- PbSnCd2PAs3 (space group P1): PET-OMAD-S (machine-learned potential) (remark: without LO-TO splitting) highest Γ-point phonon frequency 306 cm^-1